tetragonal ordered Hf0.5Zr0.5PdAuIn (P-4m2, no. 115); DFT-r2SCAN; 450 nm reflectance: 42 %; 550 nm reflectance: 44 %; 633 nm reflectance: 46 %; 650 nm reflectance: 48 %
tetragonal LiHg2GaS4 (I-42m, no. 121); DFT-HSE06; theoretical minimum direct energy gap: 1.98 eV; theoretical SOC-corrected band gap: 1.96 eV; theoretical Eg^dir (with SOC): 1.96 eV
NaYP4O12 (P21/c); DFT-r2SCAN; average volume per atom: 12.6 Å3/atom
monoclinic Cs2LaBiSe4 (P2/m, no. 10); r2SCAN+rVV10; electron DOS mass mde: 0.50 m0; conduction-band effective DOS at 300 K: 8.8e+18 cm⁻³; CB1–CB2 separation: 0.72 eV; mh*: 0.75 m0; mdh*: 1.0 m0; effective valence band density of states (300 K): 2.6e+19 cm⁻³
Ba2GaGeAs (Pmmn); DFT-HSE06; theoretical band-gap energy: 0.12 eV
monoclinic Y6Ir2O (P2_1/c, no. 14); DFT-r2SCAN; Y 4d projected DOS at the Fermi level (states/eV per Y atom): 0.87; Ir 5d projected DOS at the Fermi level (states/eV per Ir atom): 0.26; O 2p projected DOS at the Fermi level (states/eV per O atom): 0.041
orthorhombic RhPt5Cu2 (Pbam, no. 55); DFT-r2SCAN; CIELAB lightness L*: 89; redness (a*): -2; CIELAB yellow-blue coordinate b*: 4; chroma (C*ab): 4
tetragonal La9In2Ga (P4/mmm, no. 123); DFT-r2SCAN; average atomic basin volume of lanthanum from Bader analysis: 29.6 Å3; average atomic basin volume of indium from Bader analysis: 40.5 Å3; average atomic basin volume of gallium from Bader analysis: 35.5 Å3
Zr3CS3 (P21/m); DFT-r2SCAN; unscreened Drude plasma energy: 2.34 eV; lowest principal unscreened plasma frequency: 1.09 eV; lowest-energy plasmon: 19.99 eV; percentage of solar radiation absorbed by an opaque slab: 58 %; visible light transmission (VLT) through a 10 nm film: 45 %; hyperbolic bandwidth: 0.73 eV
tetragonal Y5RuAu4 (P4/mmm, no. 123), Ru-99 Mossbauer data; DFT-r2SCAN; Ru Mössbauer isomer shift with respect to ruthenium metal: -0.18 mm/s; eQV_zz(Ru): 0.16 mm/s; Vzz at the Ru nucleus: 2.02 ×10²¹ V/m²; asymmetry parameter η of the Ru EFG tensor: 0.00
monoclinic CH3O3 (P2_1/c, no. 14); r2SCAN + spin-orbit coupling; spin splitting ΔEVB: 0.00 meV; valence-band spin-splitting coefficient α: 0.00 eV Å; SOC-induced conduction-band spin splitting: 0.00 meV; conduction-band spin-splitting constant α: 0.00 eV Å
LaIn2Al (P4/mmm); DFT-r2SCAN; enthalpy of formation: -0.46 eV atom⁻¹
tetragonal Ag2CdSiS4 (I-42m, no. 121); DFT-r2SCAN; B/G: 3.77; longitudinal acoustic velocity: 4.38 km/s; transverse sound velocity: 1.94 km/s; average elastic wave velocity vm: 2.19 km/s; Debye temperature (ΘD): 231 K; minimum lattice thermal conductivity κ_min: 0.58 W/(m K)
tetragonal VAl2 (I4_1/amd, no. 141); DFT-r2SCAN; shear modulus: 89.9 GPa; Young's modulus (Y): 221 GPa; Poisson's ratio (μ): 0.23; ρ_calc: 4.04 g cm⁻³; bulk modulus: 135 GPa; elastic anisotropy index Aᵁ: 0.24
Sr5Cr3O12F (P63); r2SCAN+U; absolute difference between majority- and minority-spin VBM energies: 2.38 eV; CBM offset between the two spin channels: 0.86 eV
orthorhombic KInCl4 (Pnna, no. 52); r2SCAN+rVV10; average atomic basin volume of potassium from Bader analysis: 20.8 Å3; average atomic basin volume of indium from Bader analysis: 16.8 Å3; average atomic basin volume of chlorine from Bader analysis: 34.6 Å3